Calculated properties

With r2SCAN with independent particles and HSE06's gap, we obtain for NbSe<sub>2</sub>Br<sub>2</sub> (#2) a polarization-dependent absorption edge shift of 0.21 eV.
With r2SCAN+rVV10 with independent particles and G0W0's gap, we obtain for CsGeBr<sub>2</sub>Cl (#63) (gap: G0W0, wavelength: 589, thickness: 500) a polarization-dependent absorption edge shift of 0.66 eV, an abs. coeff. (589 nm) of 0.00 per μm, an electronic contribution to the relative permittivity at the independent-particle level of 4.09 and a V<sub>d</sub> of 19.1.
Calculations on Hg<sub>3</sub>GeF<sub>6</sub> (#65) with r2SCAN with independent particles and HSE06's gap yield a polarization-dependent absorption edge shift of 1.82 eV.
With r2SCAN with independent particles and HSE06's gap, we obtain for Ca(OH)F (#198) (gap: HSE06, wavelength: 193, thickness: 500) a polarization-dependent absorption edge shift of 0.00 eV, an abs. coeff. (193 nm) of 0.00 per μm, an electronic contribution to the relative permittivity at the independent-particle level of 2.36 and a V<sub>d</sub> of 76.1.
With r2SCAN with independent particles and HSE06's gap, we obtain for Rb<sub>2</sub>TeI<sub>4</sub>Cl<sub>2</sub> (#139) (gap: HSE06, wavelength: 589, thickness: 500) a polarization-dependent absorption edge shift of 0.02 eV, an abs. coeff. (589 nm) of 0.00 per μm, a photovoltaic efficiency limit for an absorber thickness of 500 nm of 11.0 % and an electronic contribution to the relative permittivity at the independent-particle level of 5.25.
Calculations on K<sub>2</sub>Hg<sub>3</sub>Sn<sub>2</sub>F<sub>12</sub> (#12) (gap: HSE06, wavelength: 589, thickness: 500) with r2SCAN with independent particles and HSE06's gap yield a polarization-dependent absorption edge shift of 1.30 eV, an abs. coeff. (589 nm) of 0.00 per μm and an electronic contribution to the relative permittivity at the independent-particle level of 3.20.
Calculations on NaSnTeI (#25) (gap: G0W0, wavelength: 1064, thickness: 500) with r2SCAN+rVV10 with independent particles and G0W0's gap yield a polarization-dependent absorption edge shift of 0.41 eV, a photovoltaic efficiency limit for an absorber thickness of 500 nm of 23.0 % and an electronic contribution to the relative permittivity at the independent-particle level of 16.89.
With r2SCAN with independent particles and HSE06's gap, we obtain for SiBr2 (Pnma) a polarization-dependent absorption edge shift of 1.75 eV.
With r2SCAN with independent particles and HSE06's gap, we obtain for rhombohedral SbI<sub>3</sub> (#148) a polarization-dependent absorption edge shift of 0.00 eV.
Calculations on LuAgMgS<sub>3</sub> (#160) (gap: HSE06, wavelength: 589, thickness: 500) with PBEsol with independent particles and HSE06's gap yield a polarization-dependent absorption edge shift of 0.02 eV, an abs. coeff. (589 nm) of 0.00 per μm, a photovoltaic efficiency limit for an absorber thickness of 500 nm of 4.1 % and an electronic contribution to the relative permittivity at the independent-particle level of 6.62.
Calculations on YScS<sub>3</sub> (#63) (gap: HSE06, wavelength: 589, thickness: 500) with PBEsol with independent particles and HSE06's gap yield a polarization-dependent absorption edge shift of 0.05 eV, an abs. coeff. (589 nm) of 0.16 per μm, a photovoltaic efficiency limit for an absorber thickness of 500 nm of 7.8 % and an electronic contribution to the relative permittivity at the independent-particle level of 8.11.
Calculations on Rb<sub>2</sub>Ge<sub>2</sub>O<sub>5</sub> (#155) (gap: HSE06, wavelength: 589, thickness: 500) with r2SCAN+rVV10 with independent particles and HSE06's gap yield a polarization-dependent absorption edge shift of 0.57 eV, an abs. coeff. (589 nm) of 0.00 per μm, a photovoltaic efficiency limit for an absorber thickness of 500 nm of 0.0 %, an electronic contribution to the relative permittivity at the independent-particle level of 2.54 and a V<sub>d</sub> of 48.7.
Calculations on SrGaSnH (#156) with an independent-particle absorption spectrum (r2SCAN, shifted to G0W0's gap) yield a polarization-dependent absorption edge shift of 0.58 eV, a photovoltaic efficiency limit for an absorber thickness of 500 nm of 22.9 %, an abs. coeff. (1064 nm) of 0.00 per μm, an optical birefringence at 1064 nm of 0.884, a n(1064 nm) of 3.86 and a theoretical absorption onset offset E<sub>onset</sub> − E<sub>g</sub> of 0.31 eV.
With r2SCAN+rVV10 with independent particles and G0W0's gap, we obtain for Cs<sub>2</sub>Sn<sub>2</sub>O<sub>3</sub> (#139) (gap: G0W0, wavelength: 589, thickness: 500) a polarization-dependent absorption edge shift of 0.18 eV, an abs. coeff. (589 nm) of 0.00 per μm, a photovoltaic efficiency limit for an absorber thickness of 500 nm of 2.0 %, an electronic contribution to the relative permittivity at the independent-particle level of 3.88 and a V<sub>d</sub> of 14.1.
Calculations on GaSn<sub>2</sub>Br<sub>5</sub> (#2) (gap: HSE06, wavelength: 589, thickness: 500) with r2SCAN with independent particles and HSE06's gap yield a polarization-dependent absorption edge shift of 0.14 eV, an abs. coeff. (589 nm) of 0.00 per μm, an electronic contribution to the relative permittivity at the independent-particle level of 5.28 and a V<sub>d</sub> of 11.0.
Calculations on Nb<sub>2</sub>O<sub>5</sub> (#141) (gap: G0W0, wavelength: 589, thickness: 500) with r2SCAN with independent particles and G0W0's gap yield a polarization-dependent absorption edge shift of 0.50 eV, an abs. coeff. (589 nm) of 0.00 per μm, a photovoltaic efficiency limit for an absorber thickness of 500 nm of 0.0 %, an electronic contribution to the relative permittivity at the independent-particle level of 5.07 and a V<sub>d</sub> of 17.3.